{"compound": "Se2W", "system": "recoiling W atom, 2H polytype, coordination 6 to Se, 150-atom box at 0 K, r2SCAN+rVV10-relaxed lattice, recoil direction about 3° from [-1010], 38° away from a neighbour bond, impact parameter 1.6 Å relative to the W atom 2.9 Å ahead", "method": "r2SCAN molecular dynamics", "maximum displacement of the primary knock-on atom after a recoil of 35.7 eV [Å]": 3.64, "maximum displacement of the primary knock-on atom after a recoil of 39.1 eV [Å]": 3.98, "maximum displacement of the primary knock-on atom after a recoil of 42.8 eV [Å]": 4.18}
{"compound": "N2OSi2", "system": "recoiling Si atom, sinoite-type, a > b > c, 3 N + 1 O coordinated site, 200 atoms, T = 0 K, PKA direction [-1 -0.34 0.94], 36° off the closest bond, passing 0.9 Å from the N atom 3.8 Å ahead", "method": "r2SCAN molecular dynamics", "maximum displacement of the primary knock-on atom after a recoil of 11.9 eV [Å]": 1.01, "maximum displacement of the primary knock-on atom after a recoil of 17.2 eV [Å]": 1.56, "maximum displacement of the primary knock-on atom after a recoil of 20.6 eV [Å]": 2.60, "maximum displacement of the primary knock-on atom after a recoil of 24.8 eV [Å]": 3.13, "maximum displacement of the primary knock-on atom after a recoil of 29.7 eV [Å]": 4.13, "maximum displacement of the primary knock-on atom after a recoil of 32.6 eV [Å]": 5.71}
{"compound": "AlAs", "space_group": "F-43m", "system": "recoiling Al atom, PKA bonded to 4 As, 144-atom supercell, T = 0 K, recoil about 3° off [-1-1-1] and 68° from the direction to a bonded neighbor, impact parameter 2.1 Å with the As atom 4.2 Å ahead", "method": "r2SCAN molecular dynamics", "maximum displacement of the primary knock-on atom after a recoil of 6.91 eV [Å]": 3.09, "maximum displacement of the primary knock-on atom after a recoil of 8.29 eV [Å]": 3.91, "maximum displacement of the primary knock-on atom after a recoil of 9.09 eV [Å]": 5.14, "maximum displacement of the primary knock-on atom after a recoil of 9.95 eV [Å]": 5.28}
{"compound": "GaN", "space_group": "P63mc", "system": "recoiling N atom, wurtzite phase, primary knock-on atom with 4 Ga nearest neighbors, 192-atom simulation cell, T = 0 K, initial velocity along [-0.37 1 -0.63 0.32], 20° from the vector to a nearest neighbor, aimed 0.7 Å wide of the Ga atom 1.8 Å ahead", "method": "r2SCAN molecular dynamics", "maximum displacement of the primary knock-on atom after a recoil of 29.7 eV [Å]": 3.78}
{"compound": "GaP", "space_group": "F-43m", "system": "recoiling Ga atom, bonded to 4 P, 144-atom cell at 0 K, kicked about 3° off [100], 53° from pointing at a bonded neighbour, on a line that passes 1.8 Å from the P atom 4.2 Å ahead", "method": "r2SCAN molecular dynamics", "maximum displacement of the primary knock-on atom after a recoil of 6.91 eV [Å]": 2.37, "maximum displacement of the primary knock-on atom after a recoil of 8.29 eV [Å]": 2.79, "maximum displacement of the primary knock-on atom after a recoil of 9.95 eV [Å]": 3.10, "maximum displacement of the primary knock-on atom after a recoil of 11.9 eV [Å]": 3.38, "maximum displacement of the primary knock-on atom after a recoil of 14.3 eV [Å]": 3.64, "maximum displacement of the primary knock-on atom after a recoil of 17.2 eV [Å]": 3.87}